{"formula": "CeP5", "sg": "P21/m", "xc": "r2SCAN shifted to the HSE06 gap", "zero-frequency electronic refractive index": 3.56, "optical permittivity ε_opt": 12.7, "real part of the complex refractive index at 589 nm": 3.91, "optical anisotropy Δn in the long-wavelength limit": 0.070, "optical birefringence at 589 nm": 0.112, "photon energy at which the direct absorption coefficient reaches 1 μm⁻¹ [eV]": 0.71}
{"formula": "monoclinic Mg16Al12Sn", "sg": "Cm", "case": "119Sn Mössbauer spectrum", "xc": "DFT-r2SCAN", "Sn isomer shift relative to CaSnO3 or SnO2 [mm/s]": 2.28, "QS(Sn) [mm/s]": -0.51, "EFG tensor eigenvalue Vzz for Sn [×10²¹ V/m²]": 6.02, "asymmetry parameter of the electric field gradient at Sn": 0.38}
{"formula": "ScZrAu2Zn2", "sg": "P-3m1", "xc": "DFT-r2SCAN", "CIELAB lightness L*": 78, "CIE a*": 1, "b* coordinate in CIELAB colour space": 0.00, "chroma (C*ab)": 1}
{"formula": "NaVSe2F2", "sg": "P21", "xc": "DFT-HSE06", "calculated band-gap energy [eV]": 0.00}
{"formula": "tetragonal La5SnSb4", "sg": "I4/m", "xc": "r2SCAN+rVV10", "average interband ε₂ between 800 and 2500 nm": 13}
{"formula": "rhombohedral EuPdAu4", "sg": "R3m", "xc": "DFT-r2SCAN", "unsigned on-site spin magnetic moment (Eu, w/ SOC) [μB]": 6.70, "total spin moment (SOC included) [μB per formula unit]": 6.81}
{"formula": "orthorhombic CdSiAsP", "sg": "I212121", "xc": "DFT-r2SCAN", "B/G": 1.96, "longitudinal acoustic velocity [km/s]": 5.27, "vt [km/s]": 2.90, "average acoustic velocity [km/s]": 3.24, "Debye temperature TD [K]": 341, "minimum lattice thermal conductivity [W m⁻¹ K⁻¹]": 0.77}
{"formula": "rhombohedral Sr3Pt7Ag2", "sg": "R-3m", "xc": "DFT-r2SCAN", "unscreened Drude plasma energy [eV]": 3.35, "smallest eigenvalue of the unscreened plasma frequency tensor [eV]": 2.56, "localised surface plasmon Q factor (−ε1/ε2) for 633 nm light": 0.33, "opaque-surface solar absorptance α_sol [%]": 41, "visible transmittance T_vis at a film thickness of 10 nm [%]": 24, "width of the photon-energy range with hyperbolic dispersion [eV]": 0.00}
{"formula": "triclinic C15H15MnN5O4", "sg": "P-1", "xc": "r2SCAN+rVV10", "N 2p electron count per atom (filled states)": 3.3, "mean energy of the filled nitrogen 2p states measured from the valence band edge [eV]": -5.82, "H 1s electron count per atom (filled states)": 0.6, "mean energy of the filled hydrogen 1s states measured from the valence band edge [eV]": -6.89}
{"formula": "orthorhombic BaBeCl4", "sg": "Pnna", "xc": "r2SCAN+rVV10", "energy spacing of the two uppermost valence bands [eV]": 0.00}
{"formula": "hexagonal Mg2PtGa", "sg": "P63/mmc", "xc": "DFT-r2SCAN", "density of states at the Fermi level with spin-orbit coupling [per eV per atom]": 0.26}
{"formula": "ZrV2F8", "sg": "C2/m", "xc": "r2SCAN+U", "mean atomic spin moment of vanadium including its induced spin density [μB]": 3}
{"formula": "Cs3NpF7", "sg": "Cm", "xc": "DFT-r2SCAN", "electron effective mass mn* (density of states) [m_0]": 38, "effective density of states in the conduction band at 300 K [cm⁻³]": 5.9e+21, "gap to the next-higher conduction band in the same spin channel [eV]": 0.00, "density of states effective mass of holes [m_0]": 43, "NV (300 K) [cm⁻³]": 7e+21, "valence-band separation Ev1 − Ev2 within the VBM spin channel [eV]": 0.00}
{"formula": "monoclinic Sr3Ca2Rh2", "sg": "C2/m", "xc": "DFT-r2SCAN", "unscreened Drude plasma energy [eV]": 2.89, "smallest eigenvalue of the unscreened plasma frequency tensor [eV]": 2.32, "lowest plasmon energy ħω_pl [eV]": 6.01, "localised surface plasmon Q factor (−ε1/ε2) for 633 nm light": 0.33, "opaque-surface solar absorptance α_sol [%]": 46, "visible transmittance T_vis at a film thickness of 10 nm [%]": 39}
{"formula": "orthorhombic Sr2Au5Ga4", "sg": "Fmmm", "xc": "DFT-r2SCAN", "spectral reflectance R(λ) at 450 nm [%]": 54, "spectral reflectance R(λ) at 550 nm [%]": 62, "spectral reflectance R(λ) at 633 nm [%]": 66, "spectral reflectance R(λ) at 650 nm [%]": 67}
{"formula": "rhombohedral RbIrS2", "sg": "R-3m", "xc": "DFT-HSE06", "calculated band-gap energy [eV]": 2.28}